Calculated properties

Li8Pb3 [R-3m]
functional: PBEsol + spin-orbit coupling
ħω_p,a: 4.2 eV
plasma energy along the c axis: 2.7 eV